We ran HSE06 hybrid DFT on iron on the vanadium site in NbV2Ga2 (space group P4/mbm, No. 127) (1 of 12 replaced) (remark: doubtful: it includes the strain energy of another functional's geometry) and found that its substitution energy is 0.02 eV.
We ran r²SCAN+D3(BJ)-ATM on Sr substituting for Ca in Ca2Al2O5 (space group Ima2) (1 in 8) and found that its substitution energy is 0.54 eV.
When arsenic on the oxygen site in cubic antiperovskite Ba3SnO (1 of 8 replaced) is calculated with HSE06 hybrid DFT (remark: doubtful), the substitution energy is 4.76 eV.
We ran r²SCAN+rVV10 on C substituting for N (next to 1 Al and 3 Ga) in GaAlN2 (space group R3m) (1 in 16) and found that its substitution energy is 4.08 eV.
We ran PET-MAD-S 1.6 (machine-learned potential) on Se substituting for S (site 1 of 3) in Cu2GeS3 (space group Fdd2) (1 in 12) and found that its substitution energy is 0.39 eV.
We ran HSE06 hybrid DFT on sulfur on the oxygen site (next to 1 Hf, 2 La and 1 Sr) in SrLa2HfO6 (space group R3, No. 146) (1 of 18 replaced) (remark: doubtful) and found that its substitution energy is 2.98 eV.
We ran TM on phosphorus on the carbon site (next to 3 Ge and 1 Si) in Ge3SiC (space group Cm, No. 8) (1 of 6 replaced) (remark: doubtful: it includes the strain energy of another functional's geometry) and found that its substitution energy is -1.21 eV.
We ran TM on lead on the yttrium site in YScCS (space group R3m, No. 160) (1 of 13 replaced) (remark: doubtful: it includes the strain energy of another functional's geometry) and found that its substitution energy is 4.26 eV.
We ran TM on iron on the cobalt site (site 1 of 3) in Ir3Co4Ag (space group P2/m, No. 10) (1 of 16 replaced) (remark: doubtful: it includes the strain energy of another functional's geometry) and found that its substitution energy is -0.26 eV.
When tellurium on the sulfur site (site 2 of 3) in W2S3Se (space group P1, No. 1) (1 of 18 replaced) is calculated with rVV10, the substitution energy is 1.54 eV.
When lead on the molybdenum site in TiWMo2Co12 (space group P-6m2, No. 187) (1 of 6 replaced) is calculated with HSE06 hybrid DFT, the substitution energy is 2.02 eV.
We ran r2SCAN meta-GGA on platinum on the palladium site in PdCuZn2 (space group P4/mmm, No. 123) (1 of 8 replaced) and found that its substitution energy is -0.22 eV.
We ran DFT (PBEsol) on arsenic on the beryllium site in BeO (space group P42/mnm, No. 136) (1 of 16 replaced) and found that its substitution energy is 8.87 eV.
When ruthenium on the copper site in stannite-type Cu2ZnGeSe4 (1 of 8 replaced) is calculated with DFT (PBEsol) (remark: doubtful), the substitution energy is 2.19 eV.
We ran DFT-LDA on Sb substituting for P in Cu2PS4 (space group I-42m) (1 in 8) (remark: doubtful: it includes the strain energy of another functional's geometry) and found that its substitution energy is 1.24 eV.
We ran r²SCAN+SOC on titanium on the tantalum site (site 1 of 2) in HfTa2MoC3 (space group R3m, No. 160) (1 of 8 replaced) (remark: doubtful: it includes the strain energy of another functional's geometry) and found that its substitution energy is -0.49 eV.
We ran DFT (PBEsol) on nitrogen on the arsenic site (site 3 of 8) in In5Al3As8 (space group R3m, No. 160) (1 of 24 replaced) (remark: doubtful: it relaxed to a cell whose proportions differ from the given one's by over 8%) and found that its substitution energy is 0.94 eV.
We ran r²SCAN+SOC on lithium on the molybdenum site (site 1 of 2) in delta-MoN (space group P63mc, No. 186) (1 of 16 replaced) (remark: doubtful: a reported test of magnetic order or of stability may not show what is said of it) and found that its substitution energy is -0.75 eV.
We ran DFT (PBEsol) on lithium on the magnesium site (site 1 of 3) in Mg3Zr2Ga3 (space group Pmmm, No. 47) (1 of 12 replaced) and found that its substitution energy is -0.05 eV.
We ran r2SCAN meta-GGA on hafnium on the niobium site in Sr2NbN3 (space group C2/c, No. 15) (1 of 4 replaced) and found that its substitution energy is 1.27 eV.
We ran TM on indium on the lead site in Ti6Pb2O (space group P-3m1, No. 164) (1 of 6 replaced) (remark: doubtful: it includes the strain energy of another functional's geometry) and found that its substitution energy is -0.33 eV.
We ran HSE06 hybrid DFT on lithium on the aluminum site (6-fold site) in delta-Al3Ni2 (1 of 18 replaced) and found that its substitution energy is 1.67 eV.
When V substituting for Nb in Ta2NbMoSe8 (space group P-6m2) (1 in 4) is calculated with BEEF-vdW (remark: doubtful: it includes the strain energy of another functional's geometry), the substitution energy is 0.52 eV.
When copper on the magnesium site (4-fold site) in Mg2SiO4 (space group Cmc21, No. 36) (1 of 20 replaced) is calculated with r²SCAN-L (remark: doubtful: it includes the strain energy of another functional's geometry), the substitution energy is 4.52 eV.
We ran HSE06 hybrid DFT on sulfur on the oxygen site (site 12 of 13) in Ta3V3O13 (space group Cm, No. 8) (1 of 26 replaced) and found that its substitution energy is 4.53 eV.
When Ni substituting for Co (16-fold site) in HfCo5 (space group F-43m) (1 in 20) is calculated with r2SCAN meta-GGA (remark: doubtful: it includes the strain energy of another functional's geometry), the substitution energy is -0.08 eV.
When Ag substituting for Ni in L12 Ni3Sn (space group Pm-3m) (1 in 24) is calculated with r2SCAN meta-GGA, the substitution energy is 0.88 eV.
When Si substituting for Al (13-fold site) in Ti6Pt7Al16 (space group Fm-3m) (1 in 16) is calculated with r²SCAN+SOC, the substitution energy is 1.27 eV.
When mercury on the aluminum site in aluminate sodalite Cd4Al6O12Te (1 of 12 replaced) is calculated with MACE-MPA-0 (machine-learned potential), the substitution energy is 7.78 eV.
When selenium on the silicon site in chalcopyrite ZnSiP2 (space group I-42d, No. 122) (1 of 8 replaced) is calculated with r2SCAN meta-GGA, the substitution energy is 3.19 eV.
We ran optPBE-vdW on gallium on the aluminum site (6-fold site) in Ba7Al13 (space group P-3m1, No. 164) (1 of 26 replaced) (remark: doubtful: it includes the strain energy of another functional's geometry) and found that its substitution energy is -0.20 eV.
We ran SevenNet-0 (machine-learned potential) on aluminum on the silicon site (4-fold site) in CoPdGe2Si2 (space group R3m, No. 160) (1 of 8 replaced) and found that its substitution energy is -0.43 eV.